DFT results

Q: What does GGA-PBEsol give for hexagonal TiSiC2 [P6_3mc, #186]?
A: The formation energy is -0.1 eV atom⁻¹.